With r2SCAN meta-GGA, we obtain for Ag3GeF7 (#160) (in the Ag3TiF7 lattice) a ⟨d_NN⟩ of 2.039 angstrom and a ⟨d⟩ from the Ge site to its 7 NNs of 1.906 angstrom. With PET-OMat-S (machine-learned potential), we obtain for Cs2PbHfSe4 (#10) a V/N of 33.1 Å3/atom. Calculations on ordered Ge0.5Sn0.25Si0.25O2 (#47) (-2% uniaxial strain parallel to [001]) with evGW0@PBEsol yield a computed VBM–CBM gap of 4.29 eV. Calculations on Au2CuBi (#123) with PET-MAD-S 1.6 (machine-learned potential) yield a C44 of 23.11 GPa, a Voigt-Reuss-Hill Poisson ratio ν_VRH of 0.417, a longitudinal wave velocity of the polycrystalline aggregate of 3.057 km/s, a polycrystalline shear wave velocity of 1.155 km/s and an elastic Debye temperature θ_D of 145.7 K. Calculations on KTaO2 (P63/mmc) with r2SCAN meta-GGA yield a V/N of 12.6 Å3/atom. With DFT (PBEsol), we obtain for ZrTa4Mo (Amm2) (-3% biaxial strain in the (010) plane) a N(E) within ~0.2 eV of E_F of 1.307 states/eV per atom, an E_strain of 24.51 meV/atom and a mean in-plane normal stress in the tension-positive convention of -7.611 GPa. Calculations on ZrHf4Co (P4/mmm) with SevenNet-l3i5 (machine-learned potential) yield a lowest Γ-point phonon frequency excluding acoustic modes (imaginary reported as negative) of 27.82 cm⁻¹. Calculations on HfZn7 (#225) with DFT (PBEsol) yield a K_0 of 94 GPa. Calculations on PbHg4S5 (I-4m2) with HSE06 hybrid DFT yield a mass per unit volume of 6.984 g/cc, a ⟨d_NN⟩ of 2.601 angstrom, an a-axis length of 4.266 angstrom, a c-axis length of 30.56 angstrom and a ⟨d⟩ from the S site to its 4 NNs of 2.627 angstrom. Calculations on Ti2Cu3Al (#65) with r2SCAN meta-GGA yield a V/N of 13.9 Å3/atom. With PET-OMat-S (machine-learned potential), we obtain for B3AlSb4 (Amm2) a lowest Γ-point phonon frequency excluding acoustic modes (imaginary reported as negative) of 51.92 cm⁻¹. Calculations on AgScSe2 (#84) with HSE06 hybrid DFT yield a computed minimum direct band gap of 3.388 eV, a modulus of rigidity (Hill average) of 3.34 GPa, a Hill-averaged Young's modulus of 8.72 GPa, a C11 of 12.07 GPa, a C12 of 2.38 GPa and a C13 of 0.58 GPa.